Task: estimate the r2SCAN+rVV10 with HSE06 band edges result for a rhombohedral Bi(0001) contact on tetragonal ZnGeP<sub>2</sub>(110) (remark: this method failed a lab check: a barrier's change between two metals on one substrate).
Answer: Schottky barrier to the conduction band 1.31 eV and Schottky barrier to the valence band 0.56 eV

Task: estimate the r2SCAN+rVV10 result for P-62m Pd2Ge(10-11) on R-3m AgScO2(01-12) (remark: this method failed a lab check: work of separation).
Answer: interfacial work of separation 1.35 J m-2

Q: What does r2SCAN+rVV10 with HSE06 band edges give for the 2D heterostructure SnSe/In2Se3-oct (remark: unreliable, as it has next to no gap; this method failed a lab check: barrier for holes)?
A: The ΔE<sub>v</sub> (bottom layer relative to the top layer) is -1.539 eV.

Q: What does r2SCAN with HSE06 band edges give for an Ir/GaP(100) Schottky junction (remark: this method failed a lab check: a barrier's change between two contacts on one III–V crystal; this method failed a lab check: a barrier's change between two nitrides or other such compounds on Si or Ge)?
A: The Schottky barrier to the conduction band is 0.98 eV and the Schottky barrier to the valence band is 1.25 eV.

Q: What does r2SCAN give for crystalline MoZrC<sub>2</sub> on top of HfO<sub>2</sub>, with 4.5 O/nm² at the interface (remark: a learned potential made the glass)?
A: The work function of the separated electrode is 5.079 eV.

Q: What does r2SCAN give for a HfGe/ZnO(0001) Schottky junction?
A: The interface energy is -3.26 J m-2.

Q: What does r2SCAN+rVV10 give for chalcopyrite MgGeP<sub>2</sub>(110) on cubic SiGe(110)?
A: The interfacial work of separation is 2.34 J m-2, the min. cross-interface atomic distance is 2.25 Å and the interface dipole is -0.59 eV.

Q: What does r2SCAN+rVV10 give for P63mc CdS(11-20) on C2/c Ta2O5(111)?
A: The interfacial work of separation is 0.67 J m-2, the smallest cross-interface atomic separation is 2.20 Å and the interface dipole is -0.15 eV.

Q: What does r2SCAN give for a Ta<sub>0.9</sub>Al<sub>0.1</sub>O<sub>2.4</sub>/Si stack (remark: a learned potential made the glass; this method failed its lab check)?
A: The insulator density is 6.533 g/cc and the optical permittivity of the dielectric is 3.785.

Q: What does r2SCAN+rVV10 give for Pm-3m LiTl(111) on P4/nmm LaOF(101)?
A: The smallest cross-interface atomic separation is 1.80 Å and the interface dipole is 0.70 eV.

Task: estimate the r2SCAN+rVV10 result for Pnma Co2Si(001) on P21/m TiS3(001).
Answer: smallest cross-interface atomic separation 2.06 Å and interface dipole -0.22 eV

Task: estimate the r2SCAN with HSE06 band edges result for a NbGe<sub>2</sub>/N-terminated diamond(110) Schottky junction (remark: this method failed its lab check).
Answer: Schottky barrier to the conduction band 2.89 eV and Schottky barrier to the valence band 2.41 eV

Q: What does r2SCAN+rVV10 with HSE06 band edges give for a tetragonal MnIr(112) contact on tetragonal HgCdTe<sub>2</sub>(112) [zincblende (110)] (remark: this method failed a lab check: a barrier's change between two metals on one substrate)?
A: The Schottky barrier to the conduction band is -0.41 eV and the Schottky barrier to the valence band is 0.84 eV.

Task: estimate the r2SCAN with HSE06 band edges result for crystalline Cr3Ir on amorphous Al2O3 with 7 O/nm² between them (remark: a learned potential made the glass; doubtful).
Answer: Schottky barrier to the valence band 3.03 eV

Task: estimate the r2SCAN+rVV10 result for Fe2P-type Pd<sub>2</sub>Si(10-10) on rhombohedral CaCN<sub>2</sub>(11-20).
Answer: smallest cross-interface atomic separation 1.85 Å and interface dipole 1.98 eV

Q: What does r2SCAN+rVV10 with HSE06 band edges give for the 2D heterostructure ZrNCl/PtSe<sub>2</sub>?
A: The ΔE<sub>c</sub> (top layer relative to the bottom layer) is -0.431 eV.

Q: What does r2SCAN+rVV10 with HSE06 band edges give for cubic CoO(100)/hexagonal AgCoO<sub>2</sub>(10-10)?
A: The ΔE<sub>v</sub> (film relative to the substrate) is 0.53 eV and the ΔE<sub>c</sub> (film relative to the substrate) is 1.35 eV.

Task: estimate the r2SCAN result for Al<sub>3</sub>Ti on top of ZrO<sub>2</sub> (remark: a learned potential made the glass; this method failed a lab check: effective work function on HfO₂).
Answer: EWF 3.676 eV

Q: What does r2SCAN give for crystalline PdTa on top of HfO<sub>2</sub>, with 7 O/nm² at the interface (remark: a learned potential made the glass; this method failed its lab check)?
A: The EWF is 4.468 eV.

Task: estimate the r2SCAN+rVV10 with HSE06 band edges result for C2/c Pd5B2(100) on P63/mmc MoSe2(0001) (remark: this method failed a lab check: a barrier's change between two metals on one substrate).
Answer: Schottky barrier to the conduction band 0.55 eV and Schottky barrier to the valence band 0.85 eV

Q: What does r2SCAN+rVV10 give for Pm-3m TmIn3(111) on Pmc21 InGaN2(010) [wurtzite (10-10)]?
A: The smallest cross-interface atomic separation is 2.18 Å and the interface dipole is -0.11 eV.

Q: What does r2SCAN+rVV10 give for tetragonal Ni<sub>3</sub>P(110) on tetragonal Mo<sub>2</sub>N(001)?
A: The interfacial work of separation is 3.31 J m-2, the smallest cross-interface atomic separation is 1.97 Å and the work function of the film minus that of the substrate is 1.13 eV.

Task: estimate the r2SCAN+rVV10 with HSE06 band edges result for tetragonal GeO<sub>2</sub>(110)/tetragonal AlInAs<sub>2</sub>(100) [zincblende (110)].
Answer: ΔE<sub>v</sub> (film relative to the substrate) -2.68 eV and ΔE<sub>c</sub> (film relative to the substrate) -0.32 eV

Q: What does r2SCAN+rVV10 give for CuZn(110) on an orthorhombic perovskite-structured LaInO<sub>3</sub>(100) substrate (remark: this method failed a lab check: a work of adhesion's change between two substrates)?
A: The interfacial work of separation is 1.23 J m-2, the W<sub>ad</sub> (capped at 2γ_metal) is 1.23 J m-2 and the contact angle is 104 deg.

Q: What does r2SCAN+rVV10 with HSE06 band edges give for I-42d ZnSnAs2(110) on P-4m2 AlGaAs2(112) [zincblende (110)], fit 3 (remark: not checked against measurements)?
A: The ΔE<sub>v</sub> (film relative to the substrate) is 0.38 eV and the ΔE<sub>c</sub> (film relative to the substrate) is -0.73 eV.

Task: estimate the r2SCAN+rVV10 result for P21/m HfSe3(001) on Ia-3 Lu2O3(110).
Answer: interfacial work of separation 0.56 J m-2, smallest cross-interface atomic separation 2.96 Å and interface dipole 0.16 eV

Q: What does r2SCAN+rVV10 give for P6/mmm MgB2(10-10) on P42/mmc PtS(100)?
A: The smallest cross-interface atomic separation is 1.89 Å and the interface dipole is 0.36 eV.

Task: estimate the r2SCAN+rVV10 result for face-centered cubic Th(110) on cubic ZnFe<sub>2</sub>O<sub>4</sub>(110) (remark: this method failed a lab check: work of separation).
Answer: interfacial work of separation 4.19 J m-2

Q: What does r2SCAN give for Pt<sub>3</sub>Nb on top of ZrO<sub>2</sub> (remark: a learned potential made the glass)?
A: The work function of the separated electrode is 4.677 eV and the unrelaxed W<sub>sep</sub> is 2.220 J m-2.

Task: estimate the r2SCAN with HSE06 band edges result for crystalline Zr3AlC4 on amorphous HfSiO4 (remark: a learned potential made the glass; doubtful).
Answer: Schottky barrier to the valence band 4.895 eV

Task: estimate the r2SCAN+rVV10 with HSE06 band edges result for the 2D heterostructure SnSe<sub>2</sub>/MoSe<sub>2</sub>.
Answer: ΔE<sub>c</sub> (top layer relative to the bottom layer) -1.209 eV

Task: estimate the r2SCAN+rVV10 result for tetragonal BaSrTi<sub>2</sub>O<sub>6</sub>(110) [perovskite (100)] on rhombohedral Cs<sub>2</sub>O(10-14).
Answer: interfacial work of separation 2.07 J m-2, smallest cross-interface atomic separation 1.80 Å and interface dipole 3.48 eV